Simulation summary

According to PBEsol, Na2BaSrP2 (P-4m2) (remark: without LO-TO splitting) has a top zone-centre optical mode of 224 cm^-1.
According to PBEsol, MgHgTh$_{2}$N$_{4}$ (Pmm2, #25) (remark: without LO-TO splitting) has a top zone-centre optical mode of 548 cm^-1.
According to SevenNet-0 (machine-learned potential), Cs$_{2}$NaNbSe$_{4}$ (I-42m, #121) (remark: without LO-TO splitting) has a top zone-centre optical mode of 299 cm^-1.
According to r²SCAN, TaCu$_{2}$Al (P4/mmm, #123) (remark: without LO-TO splitting) has a top zone-centre optical mode of 299 cm^-1.